* aluminium diboride (AlB2) (space group No. 191): GGA-PBEsol K0 189 GPa [measured: bulk modulus 170 GPa]
* Zr2S (space group No. 194), [0001] axis strained uniaxially by -1.5%: HSE calculated bandgap 0.00 eV
* yttrium orthoscandate (YScO3) (space group No. 194): DSH calculated minimum direct band gap 6.465 eV
* Mg2SiO4 (space group P-3m1), +1.5% biaxial strain in the (0001) plane: G0W0+BSE 589 nm refractive index with excitonic contributions included 1.667 [measured: unstrained Mg2SiO4 (olivine): refractive index 1.651 (at 589 nm, mean index)]